Simulation summary

Compound  Symmetry  Case  Functional  Remark  Total-energy difference E − E(ordered P63mc) [meV per atom]
SnSiC2  P3m1  P3m1 order with 12% unlike pairs  PBEsol  doubtful: it includes the strain energy of another functional's geometry  27.62
WSSe  P3m1  -  GFN1-xTB (tight binding)  -  -0.366
ZrSiC2  P3m1  P3m1-ordered, unlike-pair fraction 38%  LDA  doubtful: it includes the strain energy of another functional's geometry  -38.88
WSiC2  P3m1  P3m1-ordered, unlike-pair fraction 12%  PET-OMat-S (machine-learned potential)  -  -110.2